- Sc3CrPd12 in P4/mmm, tetragonal: r2SCAN bulk modulus 160 GPa
- FeVMoO7 in P-1: r²SCAN+U bulk modulus 77 GPa
- Hf2Pt2InBi in I-42d: r2SCAN bulk modulus 139 GPa
- MgAg4Au4 in I4/mmm: r2SCAN bulk modulus 117 GPa